Computed values

Li₅NBr₂ [Immm, No. 71] | r2SCAN | NN Li–N separation: 1.91 angstrom | NN Li–Br separation: 2.67 angstrom
CrMoSe4 [P-6m2] | r2SCAN+rVV10 | NN Cr–Se separation: 2.47 angstrom | NN Mo–Se separation: 2.53 angstrom
Sc₆NiTe₂ [P6̄2m, No. 189] | r2SCAN | NN Sc–Ni separation: 2.62 angstrom | NN Sc–Te separation: 3.03 angstrom
SrBiSe₂F [P4/nmm, No. 129] | r2SCAN+rVV10 | NN Sr–F separation: 2.49 angstrom | NN Bi–Se separation: 2.62 angstrom
silver oxalate (AgCO₂) [P2₁/c, No. 14] | r2SCAN | NN C–O separation: 1.25 angstrom | NN Ag–O separation: 2.25 angstrom
gadolinium fluorosulfide (GdSF) [P4/nmm, No. 129] | r2SCAN | NN Gd–F separation: 2.48 angstrom | NN Gd–S separation: 2.84 angstrom
SrBe₂N₂ [I4/mcm, No. 140] | r2SCAN | NN Be–N separation: 1.62 angstrom | NN Sr–N separation: 2.81 angstrom
Na₂CdSnS₄ [I4̄, No. 82] | r2SCAN+rVV10 | NN Sn–S separation: 2.40 angstrom | NN Cd–S separation: 2.53 angstrom | NN Na–S separation: 2.71 angstrom